Computed values

With r²SCAN+rVV10, we obtain for SiSb4 (space group P-3m1, No. 164) a density ρ of 5.96 g/cm3, an energy above the convex hull of competing phases of 56 meV atom⁻¹, an E_coh per atom of 3.14 eV per atom and a DOS(E_F) of 0.16 per eV per atom.
With r²SCAN+rVV10, we obtain for AlDyBr6 (space group P312, No. 149) a density ρ of 4.50 g/cm3.
With r²SCAN+rVV10, we obtain for Fe5AsN4 (space group I-4m2, No. 119) a density ρ of 5.60 g/cm3, an energy above the convex hull of competing phases of 78 meV atom⁻¹, an E_coh per atom of 4.79 eV per atom and a DOS(E_F) of 0.24 per eV per atom.
Calculations on ZnLa2SrO5 (space group Ccce, No. 68) with r2SCAN yield a density ρ of 6.24 g/cm3, an energy above the convex hull of competing phases of 34 meV atom⁻¹ and an E_coh per atom of 5.86 eV per atom.
Calculations on BaPdSc2O6 (space group Cmcm) with r²SCAN+rVV10 yield a density ρ of 5.02 g/cm3, an energy above the convex hull of competing phases of 74 meV atom⁻¹ and an E_coh per atom of 5.96 eV per atom.
Calculations on Lu4O5 (space group I4cm, No. 108) with r2SCAN yield a density ρ of 9.31 g/cm3, an energy above the convex hull of competing phases of 48 meV atom⁻¹ and an E_coh per atom of 7.03 eV per atom.
With r2SCAN, we obtain for BeNa2O2 (space group C2/m, No. 12) a density ρ of 2.18 g/cm3, an energy above the convex hull of competing phases of 38 meV atom⁻¹ and an E_coh per atom of 4.36 eV per atom.
With r2SCAN, we obtain for CrMoB4 (space group P3m1, No. 156) a density ρ of 6.16 g/cm3, an energy above the convex hull of competing phases of 47 meV atom⁻¹, an E_coh per atom of 6.00 eV per atom and a DOS(E_F) of 0.34 per eV per atom.
Calculations on Al3Mn4Mo2C3 (space group Cmcm, No. 63) with r2SCAN yield a density ρ of 6.12 g/cm3, an energy above the convex hull of competing phases of 68 meV atom⁻¹, an E_coh per atom of 4.98 eV per atom and a DOS(E_F) of 0.55 per eV per atom.
With r²SCAN+U+rVV10, we obtain for Co(CO3)F (space group P2/c) a density ρ of 3.78 g/cm3 and an energy above the convex hull of competing phases of 82 meV atom⁻¹.
Calculations on AlInNi2O5 (space group Cm, No. 8) with r²SCAN+U yield a density ρ of 5.99 g/cm3 and an energy above the convex hull of competing phases of 49 meV atom⁻¹.
With r²SCAN+rVV10, we obtain for RuCr2S5 (space group C2/c, No. 15) a density ρ of 4.71 g/cm3 and an E_coh per atom of 4.55 eV per atom.
Calculations on In3Rh2Co6Ti4Ge (space group R-3m, No. 166) with r2SCAN yield a density ρ of 8.58 g/cm3, an energy above the convex hull of competing phases of 36 meV atom⁻¹, an E_coh per atom of 4.73 eV per atom and a DOS(E_F) of 0.35 per eV per atom.
With r2SCAN, we obtain for IrAuO4 (space group R-3, No. 148) a density ρ of 10.21 g/cm3, an E_coh per atom of 4.04 eV per atom and a DOS(E_F) of 0.494 per eV per atom.
With r2SCAN, we obtain for Ag2IrWO6 (space group P21/m) a density ρ of 8.58 g/cm3, an energy above the convex hull of competing phases of 113 meV atom⁻¹ and an E_coh per atom of 4.95 eV per atom.
With r2SCAN, we obtain for BaHgO2 (space group I4/mcm) a density ρ of 8.20 g/cm3, an energy above the convex hull of competing phases of 68 meV atom⁻¹ and an E_coh per atom of 3.76 eV per atom.
Calculations on YLa2Se (space group P4/nmm, No. 129) with r2SCAN yield a density ρ of 5.61 g/cm3, an E_coh per atom of 4.62 eV per atom and a DOS(E_F) of 0.782 per eV per atom.
With r2SCAN, we obtain for InZr3N5 (space group C2/m) a density ρ of 6.24 g/cm3, an energy above the convex hull of competing phases of 75 meV atom⁻¹ and an E_coh per atom of 6.18 eV per atom.
With r²SCAN+rVV10, we obtain for Al2Co2S5 (space group C2, No. 5) a density ρ of 3.11 g/cm3, an energy above the convex hull of competing phases of 39 meV atom⁻¹ and an E_coh per atom of 4.55 eV per atom.
Calculations on VOF (space group P1, No. 1) with r²SCAN+U yield a density ρ of 4.39 g/cm3 and an energy above the convex hull of competing phases of 58 meV atom⁻¹. Experimentally, VOF (rutile, P42/mnm) has a density of 4.41 g/cm³ (X-ray density, X-ray cell).
With r²SCAN+U, we obtain for CrBiO3 (space group Ima2, No. 46) a density ρ of 8.59 g/cm3 and an energy above the convex hull of competing phases of 24 meV atom⁻¹. Experimentally, CrBiO3 (perovskite, C2/c) has a density of 8.715 g/cm³ (from unit-cell volume).
Calculations on BaHf5Sn3 (space group Immm) (no spin) with r2SCAN yield a density ρ of 10.20 g/cm3, an E_coh per atom of 5.17 eV per atom and a DOS(E_F) of 0.595 per eV per atom.
Calculations on IrBaTe3 (space group Pnma, No. 62) with r2SCAN yield a density ρ of 7.72 g/cm3, an energy above the convex hull of competing phases of 144 meV atom⁻¹, an E_coh per atom of 4.11 eV per atom and a DOS(E_F) of 0.59 per eV per atom.
Calculations on ScCsGeI6 (space group F-43m, No. 216) with r²SCAN+rVV10 yield a density ρ of 4.24 g/cm3, an energy above the convex hull of competing phases of 141 meV atom⁻¹ and an E_coh per atom of 3.00 eV per atom.
Calculations on GeS3 (space group C2, No. 5) with r²SCAN+rVV10 yield a density ρ of 2.89 g/cm3, an energy above the convex hull of competing phases of 20 meV atom⁻¹ and an E_coh per atom of 3.60 eV per atom. Measurements on GeS3 (amorphous) find a density of 2.5 g/cm³.
With r2SCAN, we obtain for SrBa3O3 (space group Pmmn, No. 59) a density ρ of 4.75 g/cm3, an energy above the convex hull of competing phases of 41 meV atom⁻¹, an E_coh per atom of 4.74 eV per atom and a DOS(E_F) of 0.16 per eV per atom.
With r2SCAN, we obtain for Lu5B9O21 (space group P2/c, No. 13) a density ρ of 6.81 g/cm3, an energy above the convex hull of competing phases of 50 meV atom⁻¹ and an E_coh per atom of 6.94 eV per atom.
Calculations on Cs2Ag3ZrF12 (space group C2) with r2SCAN yield a density ρ of 4.29 g/cm3, an energy above the convex hull of competing phases of 41 meV atom⁻¹ and an E_coh per atom of 3.93 eV per atom.
With r²SCAN+U, we obtain for FeInHf2O6 (space group P21/c) a density ρ of 7.58 g/cm3.
With r2SCAN, we obtain for Sn2BaAsN (space group C2/c, No. 15) a density ρ of 5.56 g/cm3, an energy above the convex hull of competing phases of 183 meV atom⁻¹ and an E_coh per atom of 3.62 eV per atom.
Calculations on Pt3Ir3Zr2 (space group Pmmm, No. 47) with r2SCAN yield a density ρ of 17.66 g/cm3, an energy above the convex hull of competing phases of 14 meV atom⁻¹, an E_coh per atom of 7.17 eV per atom and a DOS(E_F) of 0.45 per eV per atom.
With r²SCAN+rVV10, we obtain for Cu5YO4 (space group P2/c, No. 13) a density ρ of 5.69 g/cm3, an energy above the convex hull of competing phases of 88 meV atom⁻¹ and an E_coh per atom of 4.93 eV per atom.